Simulation summary

formula, space group, case, method, remark, surface energy γ [J m⁻²]
SnBa2Te3, C2/c, (110) surface, r²SCAN+rVV10, -, 0.3
In4AgCa, Cmcm, (010) surface, r2SCAN, -, 0.7
Ba3ZnO4, Pnma, (101) surface, r2SCAN, -, 0.6
IrTaSi, Pnma, (012) surface, r2SCAN, -, 2.6
Mg2CdSe3, Cc, (010) surface, r2SCAN, -, 0.5
WSr3O6, P2_1/c, (011) surface, r2SCAN, -, 1.1
AlBeLa3S7, P6_3, (10-12) surface, r2SCAN, perhaps lowered by a distortion, 0.6
Zn2MgTe3, Imm2, (100) surface, r2SCAN, -, 0.3
Ga2Ta3, P4/mbm, (201) surface, r2SCAN, -, 2.5
Ge3N4, P31c, (10-10) surface, r2SCAN, -, 2.3
Hf4O, Cmce, (001) surface, r²SCAN+rVV10, -, 2.2
half-Heusler LiGaSn, F-43m, (110) surface, r2SCAN, -, 0.8